Calculated properties

ωB97X-D3(BJ) gives gaseous CrF3 (name: chromium trifluoride) a zero-point energy of 0.166 eV.

ωB97X-D3(BJ) predicts that gaseous Nb(SH)4⁻ (triplet, anion of: tetrakis(sulfanyl)niobium) (remark: a ground state's spin is unsure) has a zero-point energy of 0.970 eV.

ωB97X-D3(BJ) predicts that gaseous GaCl(NMe2) (name: chloro(dimethylamido)gallium) has a zero-point energy of 2.272 eV.

ωB97X-D3(BJ) gives gaseous WI5⁺ (singlet, cation of: tungsten pentaiodide) (remark: a ground state's spin is unsure; the ion may have a lower form) a zero-point energy of 0.104 eV, a lowest harmonic wavenumber of 22 cm-1 and a highest harmonic wavenumber of 266 cm-1.

ωB97X-D3(BJ) gives gaseous AlH3⁻ (doublet, anion of: aluminium trihydride) a zero-point energy of 0.450 eV.

ωB97X-D3(BJ) gives gaseous MoH2F3⁺ (triplet, rearranged, cation of: trifluorodihydridomolybdenum) a zero-point energy of 0.594 eV, a lowest harmonic wavenumber of 94 cm-1 and a highest harmonic wavenumber of 3814 cm-1.

ωB97X-D3(BJ) predicts that gaseous AlCl(NHMe)⁺ (singlet, cation of: chloro(methylamido)aluminium) has a zero-point energy of 1.540 eV, a lowest harmonic wavenumber of 89 cm-1 and a highest harmonic wavenumber of 3595 cm-1.

ωB97X-D3(BJ) predicts that gaseous ReO2Me (name: methyldioxorhenium) has a zero-point energy of 1.104 eV, a lowest harmonic wavenumber of 146 cm-1 and a highest harmonic wavenumber of 3220 cm-1.

ωB97X-D3(BJ) gives gaseous IrBr(CO) (name: bromo(carbonyl)iridium) a zero-point energy of 0.239 eV, a lowest harmonic wavenumber of 35 cm-1 and a highest harmonic wavenumber of 2160 cm-1.

ωB97X-D3(BJ) predicts that gaseous As(OEt)⁺ (doublet, cation of: ethoxoarsenic) has a zero-point energy of 1.918 eV.

ωB97X-D3(BJ) predicts that gaseous Pd(PF3)⁺ (doublet, cation of: (trifluorophosphine)palladium) has a zero-point energy of 0.295 eV, a lowest harmonic wavenumber of 150 cm-1 and a highest harmonic wavenumber of 1019 cm-1.

ωB97X-D3(BJ) predicts that gaseous BH(NMe2)2 (name: bis(dimethylamino)borane) has a zero-point energy of 4.921 eV.

ωB97X-D3(BJ) gives gaseous Y(SiH3)Cl2⁺ (doublet, cation of: dichloro(silyl)yttrium) a zero-point energy of 0.694 eV, a lowest harmonic wavenumber of 29 cm-1 and a highest harmonic wavenumber of 2306 cm-1.

ωB97X-D3(BJ) predicts that gaseous MoBr3⁻ (quintet, anion of: molybdenum tribromide) has a zero-point energy of 0.053 eV.

ωB97X-D3(BJ) predicts that gaseous NiH(dmap)⁻ (doublet, anion of: (1-dimethylamino-2-propoxo)hydridonickel) has a zero-point energy of 4.802 eV.

ωB97X-D3(BJ) gives gaseous Rh(Me-amd)(CO) (name: carbonyl(N,N'-dimethylacetamidinato)rhodium) a zero-point energy of 3.823 eV.

ωB97X-D3(BJ) predicts that gaseous AlH2(OH2)⁺ (singlet, cation of: aquadihydridoaluminium) has a zero-point energy of 1.065 eV, a lowest harmonic wavenumber of 394 cm-1 and a highest harmonic wavenumber of 3814 cm-1.

ωB97X-D3(BJ) predicts that gaseous Ir(O2CH) (name: (formato)iridium) (remark: a ground state's spin is unsure) has a zero-point energy of 0.632 eV, a lowest harmonic wavenumber of 164 cm-1 and a highest harmonic wavenumber of 3108 cm-1.

ωB97X-D3(BJ) predicts that gaseous Si(tBu)F2 (name: (tert-butyl)difluorosilicon) has a zero-point energy of 3.484 eV.

ωB97X-D3(BJ) gives gaseous SiH(vinyl)⁻ (doublet, anion of: hydrido(vinyl)silicon) a zero-point energy of 1.290 eV, a lowest harmonic wavenumber of 311 cm-1 and a highest harmonic wavenumber of 3174 cm-1.

ωB97X-D3(BJ) gives gaseous Mg(NCO)2 (name: bis(isocyanato)magnesium) a zero-point energy of 0.734 eV, a lowest harmonic wavenumber of 29 cm-1 and a highest harmonic wavenumber of 2363 cm-1.

ωB97X-D3(BJ) gives gaseous ZnCl(NC4H8)⁻ (doublet, anion of: chloro(pyrrolidino)zinc) a zero-point energy of 3.235 eV.

ωB97X-D3(BJ) predicts that gaseous OsO3F2⁺ (doublet, cation of: difluorotrioxoosmium) has a zero-point energy of 0.367 eV, a lowest harmonic wavenumber of 101 cm-1 and a highest harmonic wavenumber of 1148 cm-1.

ωB97X-D3(BJ) gives gaseous TaHF2⁻ (doublet, anion of: difluorohydridotantalum) a zero-point energy of 0.224 eV.

ωB97X-D3(BJ) predicts that gaseous CF3O (name: trifluoromethoxy radical) has a zero-point energy of 0.441 eV, a lowest harmonic wavenumber of 263 cm-1 and a highest harmonic wavenumber of 1287 cm-1.

ωB97X-D3(BJ) gives gaseous PH2(NEt2)⁺ (doublet, cation of: (diethylamino)phosphine) a zero-point energy of 4.310 eV.

ωB97X-D3(BJ) gives gaseous Ni(CO)2(SMe2)⁻ (doublet, anion of: dicarbonyl(dimethyl sulfide)nickel) (remark: more diffuse functions might bind the anion more) a zero-point energy of 2.521 eV.

ωB97X-D3(BJ) gives gaseous CH2Cl2⁻ (doublet, in loosely held pieces, anion of: dichloromethane) a zero-point energy of 0.641 eV, a lowest harmonic wavenumber of 57 cm-1 and a highest harmonic wavenumber of 3290 cm-1.

ωB97X-D3(BJ) predicts that gaseous Ni(CO)3(PF3) (name: tricarbonyl(trifluorophosphine)nickel) has a zero-point energy of 0.943 eV.

ωB97X-D3(BJ) gives gaseous RuS3 (name: ruthenium trisulfide) a zero-point energy of 0.139 eV.

ωB97X-D3(BJ) predicts that gaseous GaH2Ph (name: dihydrido(phenyl)gallium) has a zero-point energy of 2.853 eV.

ωB97X-D3(BJ) predicts that gaseous FeCl2(CO)4⁺ (doublet, cation of: tetracarbonyldichloroiron) has a zero-point energy of 1.001 eV.